First-principles data

Q: What does HSE06 hybrid DFT give for CaFe$_2$Al$_3$ in P4/mmm (shear strain of +3.38% between the [110] and [001] directions)?
A: The calculated band gap is 0.00 eV.

Q: What does AM05 give for MgRh$_2$AgB in P4/mmm (remark: without LO-TO splitting)?
A: The top optical phonon is 599 cm⁻¹.

Q: What does LAK give for SrGa$_2$Po$_4$ in I422 (remark: doubtful: it includes the strain energy of another functional's geometry)?
A: The energy of formation is -0.57 eV per atom.

Task: estimate the GGA-PBEsol result for CaMgAg in I4mm (remark: without LO-TO splitting).
Answer: top optical phonon 230 cm⁻¹